fourth transition state in the aqueous cleavage of the Si-O bond of Si(OH)F2-OSiH3 (a cluster model of SiO2) by acid hydrolysis with H3O⁺, 2 further explicit waters, etchant at 1 mol/L, associative path; at this point: Si-O breaks by B3LYP-D4/C-PCM -> Si–O distance to the leaving group 2.277 Å, magnitude of the imaginary frequency ν‡ 110 1/cm
SiH₃Cl* → SiH₂Cl* + H* on Si-terminated RhSi(011) (MnP type, b < a < c) with 15.2 F nm⁻² preadsorbed, slab cell with a surface area of 1.58 nm² by RPBE//rev-vdW-DF2 (remark: the layer has a lower arrangement that the search missed; the surface itself rearranges; counts from the reactant's rearranged layer; the top may be too high, as its layer is in a higher form than the reactant's; may include a further rebuilding of the surface; the layer is metastable; a lower path, on which other bonds change too, may exist; only an estimate, as no saddle converged; a reactant or product has no intact minimum; it binds differently on the clean surface) -> transition-state energy relative to that on the clean surface, both referenced to the gas phase 3.04 eV
periclase (MgO), Sc–Sc defect pair (Sc_Mg–Sc_Mg), charge 0, spin 1, about D2h symmetry, nucleus: O with 5 Mg at 2.07 to 2.12 Å and 1 Sc at 2.25 Å, 2.25 Å from the atom with the most spin, mean of 4 alike by DD-PBE0 on HSE06 geometries (remark: the sign means little, as η is near 1) -> CQ(¹⁷O) 0.27 MHz
α-quartz GeO₂ (space group P3₁21, no. 152), F–F defect pair (F_O–F_O), ground-state configuration in each charge state by hybrid DFT (HSE06) (remark: not checked against measurements) -> Ω_rel at q = 0 6.1 Å^3, biaxial strain coefficient of the formation energy, (001) plane, tensile strain positive, charge state q = 0 -42 meV/%, lowest slope of formation energy vs. tensile strain among defect orientations, uniaxial stress along [100], charge 0 -27 meV/%, highest slope of formation energy vs. tensile strain among defect orientations, uniaxial stress along [100], charge 0 4 meV/%
fcc Ir Σ5 (001) twist grain boundary containing Ag, one impurity atom per 0.74 nm² by DFT (r2SCAN) (remark: only its sign was checked against measurements) -> Rice-Wang ΔW_sep per solute, most favorable free-surface site on either side of the fracture (< 0 embrittling) -1.08 eV, change in work of separation per unit area (solute at its most stable site on either fracture surface) -0.23 J/m²
amorphous oxide of In and Ga in the atomic ratio 1:2, Ga atom (with a share of the trapped electrons; neighbours O at 1.87, 1.89 and 1.91 Å; nearest metal In at 2.67 Å; 1.78 Å from the defect) at an O vacancy (charge 0; the missing O was bonded to 1 In and 2 Ga; nearest metals In at 1.7 Å, Ga at 1.8 Å, Ga at 2.8 Å, Ga at 3.1 Å and In at 3.3 Å) by DFT (r2SCAN) (remark: such values missed their lab check; a learned potential made the glass; includes a lasting rearrangement of the glass) -> ⁷¹Ga quadrupole coupling constant (C_Q) -16.3 MHz, quadrupolar asymmetry 0.82
AlAs (space group F-43m, no. 216), Al-site As at the As core of the perfect 60° dislocation with a full lattice Burgers vector, Burgers vector 1/2⟨110⟩, line along ⟨110⟩, glide plane (111), core structure: glide set, with a 5/7 ring and a single period, one defect per 16.1 Å of line by HSE06 on r²SCAN geometries (remark: not checked against measurements; includes the potential of a charged line, which depends on the cell) -> (+2/0) transition level above the bulk valence band maximum for the defect at the dislocation core 1.05 eV
gaseous Zr(CH2Ph)Cl3, name: (benzyl)trichlorozirconium by G0W0@ωB97X-D3(BJ)//ωB97X-D3(BJ) (remark: not checked against measurements) -> ionization energy of occupied level 25, counted from the highest, degenerate levels grouped 24.6 eV, ionization energy of occupied level 26, counted from the highest, degenerate levels grouped 24.6 eV, ionization energy of occupied level 27, counted from the highest, degenerate levels grouped 27.2 eV, ionization energy of occupied level 28, counted from the highest, degenerate levels grouped 37.8 eV
HfZrO₄ (space group Pc, no. 7), La–Ti defect pair (La_Zr–Ti_Hf), polar orthorhombic phase, Hf and Zr in alternate (001) planes, charge 0, spin 1/2, about C1 symmetry, nucleus: O with 1 O at 2.13 Å, 1 Hf at 2.14 Å, 2 Zr at 2.17 to 2.22 Å and 1 Ti at 2.59 Å, with the most spin by DD-PBE0 on HSE06 geometries (remark: a lower, rearranged state exists) -> ¹⁷O isotropic hyperfine coupling constant -62.7 MHz, anisotropic ¹⁷O hyperfine coupling constant b (A∥ = a + 2b) -84.8 MHz, CQ(¹⁷O) -8.17 MHz, Voronoi spin population of the atom 0.521 electrons
amorphous In-Ga-Zn-O (In:Ga:Zn = 1:4:1), O atom (bonded to 1 In, 1 Ga and 1 Zn; to 1 In, 2 Ga and 1 Zn without the defect; 3.73 Å from the defect) at an O vacancy holding two H (charge 0; as two H on metals; the missing O was bonded to 2 Ga and 1 Zn; nearest metals Ga at 1.8 Å, Ga at 2.4 Å, Zn at 2.6 Å, Ga at 3.0 Å and Ga at 3.6 Å) by DFT (r2SCAN) (remark: not checked against measurements; a learned potential made the glass; includes a lasting rearrangement of the glass; with the core hole its sign may differ) -> initial-state oxygen 1s core-electron binding energy minus its mean value in the film without defects 0.15 eV, initial-state O 1s core-level shift (CLS) from the same atom's binding energy in the pristine structure 0.23 eV
single arsenic vacancy near the interface of fully strained Al₀.₂₅Ga₀.₇₅As on (001)-oriented GaAs, 5.0 Å deep in Al₀.₂₅Ga₀.₇₅As from interface 1, site coordinated by 1 Al and 3 Ga by hybrid DFT (HSE06) (remark: one site in one model) -> spin-only total magnetic moment of the supercell, charge state +2 1 Bohr magnetons, shortest Al-Ga distance across the vacancy in charge state +2 4.31 Å, largest Hirshfeld-projected spin on any one atom, an Al atom, charge state +2 0.23 Bohr magnetons
β-Si₃N₄(10-10) with surface densities of 4.5 nm⁻² for NH₂ and 4.5 nm⁻² for NH, band of the Si-N stretch of NH bonded to Hf and Si (one mode per cell) at the reacting site after the step N-H* + Hf(NMe2)4 → N-Hf(NMe2)3* + HNMe2, 1.3 nm² per periodic cell by DFT (PBEsol) (remark: such values missed their lab check in r2SCAN+rVV10; the product may have lower forms) -> ω_harm 889 1/cm
2H-MoSe2 (space group P63/mmc), K on Mo's site by r²SCAN+rVV10 with HSE06 band edges (remark: such peaks were too low in GaN) -> emission peak energy for radiative hole capture in charge state -2 0.82 eV
2H-AlN, O–Zr defect pair (O_N–Zr_Al), charge +1, spin 1/2, about Cs symmetry, nucleus: Al with 4 N at 1.86 to 1.90 Å, 3.19 Å from the atom with the most spin, mean of 2 alike by PBEsol on HSE06 geometries (remark: the isotropic part lacks core polarization) -> isotropic ²⁷Al HFCC 15.5 MHz, b(²⁷Al) = (A∥ − A_iso)/2 1.20 MHz
InAl₇N₈ (space group Cm, no. 8), In-site Sc, alloy with ordered site occupancies by DD-RSH-CAM -> ZPL (e⁻ capture at q = +1) 4.95 eV, structural relaxation energy after a defect of charge +1 captures an electron 0.79 eV, average phonon energy ⟨ħω⟩ for electron trapping at a defect of charge +1 74 meV, lower bound on the Huang–Rhys factor S for electron capture in charge state +1 10.6, classical barrier for electron capture by multiphonon emission at a center of charge +1 5.51 eV, luminescence peak if a centre of charge +1 captures an electron radiatively 4.16 eV
GaN (wurtzite), Zn content 25% and Ge content 25% of cation sites, unstressed, disorder represented by a single Ga₂₄Zn₁₂Ge₁₂N₄₈ quasirandom cell by r²SCAN+rVV10 -> effective coordination number around Ga 3.9, average bond length lav of Ga 1.940 Å, effective coordination number around Zn 3.9, average bond length lav of Zn 2.012 Å, effective coordination number around Ge 3.9, average bond length lav of Ge 1.870 Å
WC (space group P-6m2, no. 187), P interstitial migration, resting configuration: P substituting for C, displaced C atom pushed off its site, maximum-diffusivity direction within the (001) plane, P_PH₃ = P_H₂ = 1 bar, dilute solution assumed, no compound formed by PBEsol + harmonic transition-state theory on rescaled r²SCAN geometries and vibrations (remark: not checked against measurements; the small cell strains the interstitial, raising its energy; the small cell strains the saddle, raising its energy; the barrier within one plane is at rougher settings; one saddle of the network is mostly a move of host atoms, with an assumed prefactor; one hop wasn't confirmed by a DFT saddle, so a barrier may be higher) -> log₁₀ of the permeability Φ (atoms m⁻¹ s⁻¹) at 100 °C -79.1, log₁₀ of the permeability Φ (atoms m⁻¹ s⁻¹) at 400 °C -33.8, log₁₀ of the permeability Φ (atoms m⁻¹ s⁻¹) at 800 °C -12.7
the reaction AlH3(N(CH3)3)* → AlH2(N(CH3)3)* + H* on Al-terminated γ-TiAl(110) precovered with 7.3 Br per nm², 1.37 nm² cell by harmonic transition-state theory on RPBE//rev-vdW-DF2 (remark: the surface itself rearranges; the layer rearranges into a lower form than its reference; an adsorbed state may be short-lived; it may split as it lands; the layer has a lower arrangement that the search missed; counts from the reactant's rearranged layer; the top may be too high, as its layer is in a higher form than the reactant's; may include a further rebuilding of the surface; may be too fast, as any rise to the separated fragments isn't counted) -> log10(kf/s⁻¹) at 200 °C 10.0, log10(kf/s⁻¹) at 300 °C 10.6, log10(kf/s⁻¹) at 400 °C 10.9
reaction Ti(CH3)2Cp2* → Ti(cyclo[CCHCHCHCH])(CH3)2(Cp)* + H* on Si-terminated C54-TiSi2(111) precovered with 7.7 CH3 per nm², slab cell with a surface area of 1.82 nm² by optB88-vdW//rev-vdW-DF2 (remark: the same calculation in rev-vdW-DF2 missed its lab check on clean surfaces' barriers; the surface itself rearranges; the clean surface was searched harder than the layer) -> transition-state energy relative to that on the clean surface, both referenced to the gas phase 1.72 eV
unsaturated bond on a Ge atom bonded to three other Ge atoms, close to the interface of Al₂O₃ on Ge(001), 0.7 Å into the Ge from interface 1, the upper (001) face of Ge against Al2O3, total charge 0, reaction: Ge-H → H in one of that atom's back bonds by DFT (r2SCAN) (remark: one path at one site in one model; not checked against measurements) -> reaction energy, ΔE 0.51 eV
amorphous oxide of Ga and Zn in the atomic ratio 2:1, O atom (bonded to 2 Ga and 1 Zn; 3.16 Å from the defect) at interstitial H (charge -1; as a hydroxyl; nearest metals Ga at 2.5 Å, Zn at 2.5 Å, Zn at 2.5 Å, Ga at 3.0 Å and Ga at 3.0 Å) by LAK on r²SCAN geometries (remark: such values missed their lab check; a learned potential made the glass; metals trap two of the electrons; includes a lasting rearrangement of the glass) -> NQCC C_Q for ¹⁷O 5.75 MHz
diamond-cubic Ge (space group Fd-3m, no. 227), C–N defect pair (C_Ge–N_Ge), at the measured lattice, charge 0, C3v symmetry, local vibrational mode: the highest of 3, 2-fold degenerate by hybrid DFT (HSE06) (remark: the cell may be too small) -> harmonic vibrational frequency (64-site supercell, single k-point) 652 1/cm
ordinary Si-Si bond close to the interface of SiO₂ with Si₀.₅Ge₀.₅(001) coherently strained to Si, 1.6 Å into the Si0.5Ge0.5 from interface 1, total charge 0, reaction: Si-Si + NH3 → Si-NH2 + H-Si by r²SCAN + transition-state theory with a kT/h prefactor (remark: one path at one site in one model; an end point may not be fully relaxed; the start differs between HSE06 and r2SCAN; not checked against measurements) -> base-10 logarithm of the zero-point-corrected forward rate in s⁻¹ at 125 °C -15.7, base-10 logarithm of the zero-point-corrected forward rate in s⁻¹ at 400 °C -3.8
Sc-substituted Pbca HfO₂ (antipolar orthorhombic), Sc/(all cations) = 6.25%, compensating O vacancy site fraction = 1.56%, epitaxial constraint: polar phase (001), biaxial strain -2%, orientation of lowest energy for this phase, 1 SQS, Hf₃₀Sc₂O₆₃ by r²SCAN+rVV10 (remark: not checked against measurements) -> shortest pseudocubic lattice parameter 4.918 Å, middle pseudocubic lattice parameter 5.120 Å, longest pseudocubic lattice parameter 5.225 Å
zinc-blende SiGe, C–vacancy defect pair (C_Si–V_Ge), ordered compound, not a random alloy, M_tot(q = 0) = 0 μB, M_tot(q = -1) = 1 μB by HISS (remark: the same atoms are lower as another defect; the spin is unsure; may be a broken-symmetry spin state; this method missed its lab check) -> charge-state transition level (0/1−) referenced to the VBM 0.78 eV, charge-state transition level (0/1−) under the CBM 0.57 eV
hydroxylated (-111)-oriented monoclinic HfO₂ bearing 2.3 terminal hydroxyls and 2.3 bridging hydroxyls (OH) per nm², etch step HBr(g) → Br (on 1 Hf) + H (on 1 O), with the surface's H-O formed, and O-H parted (HBr splitting its H-Br bond, starting over Hf and O), 1.31 nm² slab cell by HSE06-D3(BJ)//r²SCAN+rVV10 (remark: not checked against measurements) -> binding energy of the reactant on the surface before reaction (negative if bound) -0.65 eV, energy of the product relative to the separated reactants -1.82 eV
bare Mo(110), band of the skeletal bend at Ru bonded to six C and three Mo (one mode per cell) at the reacting site after the step Ru(dmbd)(CO)3 → Ru(dmbd)(CO)2* + CO* (dmbd = 2,3-dimethylbutadiene), 1.1 nm² cell by rev-vdW-DF2 (remark: such values missed their lab check in r2SCAN+rVV10; the product may have lower forms) -> ω_harm 447 1/cm
RuSi (space group Pm-3m), Au migration by the vacancy mechanism, on Si's site, paired with a vacancy of Si by RPBE on r²SCAN geometries (remark: the same calculation in r2SCAN missed its lab check; may not be converged with the cell's size) -> Q at fixed vacancy concentration 2.00 eV
sinoite (Si₂N₂O), Al–B defect pair (Al_Si–B_Si), ground-state configuration in each charge state by DD-r²SCAN (remark: not checked against measurements) -> Ω_rel at q = 0 -1.7 Å^3
cubic diamond (C), C interstitial, total magnetic moment 0 μB for q = 0 and 1 μB for q = -1 by hybrid DFT (HSE06) (remark: the spin is unsure; may be a broken-symmetry spin state; such values missed their lab check) -> emission FWHM at 0 K for electron capture in charge state 0 0.07 eV, emission FWHM at 0 K for hole capture in charge state -1 0.17 eV
alpha-Al2O3 (space group R-3c), Ni on Al's site, charge -1, spin 1, about C3 symmetry, nucleus: Al with 6 O at 1.82 to 1.98 Å, 3.52 Å from the atom with the most spin, mean of 3 alike by DD-PBE0 on HSE06 geometries -> ²⁷Al quadrupolar coupling constant -3.53 MHz, Voronoi spin population of the atom 0.001 electrons
SiMe3(NMe2) adsorbed on hydroxylated monoclinic ZrO2(-111), with 2.3 terminal OH, 2.3 bridging OH and 2.3 H2O per nm², coverage 0.75 per nm², intact by r²SCAN+rVV10 (remark: not checked against measurements) -> E_ads (negative for stable adsorption) -0.85 eV